Compound	Space group	Functional	Result
Ba9Ge4O	I4/m	HSE06	calculated energy gap 0.4 eV
Mo4Ir	I4/m, no. 87	r2SCAN	bulk elastic modulus 285 GPa